DFT results

Task: estimate the PBEsol on HSE06 geometries result for an O vacancy (V_{O}) in rutile TiO₂ (P4₂/mnm, tetragonal) (charge 0, spin 1, about C1 symmetry, nucleus: Ti with 6 O at 1.98 to 2.05 Å, 7.52 Å from the atom with the most spin) (remark: hardly checked against measurements for such a metal; much of the isotropic part may be the PAW potential's error; the orbital term is left out, and may be large).
Answer: A_iso(⁴⁷Ti) 6.55 MHz

Q: What does PBEsol on HSE06 geometries give for F at an interstitial site next to Ti replacing Hf (Fᵢ–Ti_{Hf}) in m-HfO₂ (charge -2, spin 1/2, about C1 symmetry, nucleus: Ti with 7 O at 1.97 to 2.39 Å, part of the defect and with the most spin) (remark: transition-metal guests' couplings missed their lab check; much of the isotropic part may be the PAW potential's error; the orbital term is left out, and may be large)?
A: The A_iso(⁴⁷Ti) is 30.5 MHz.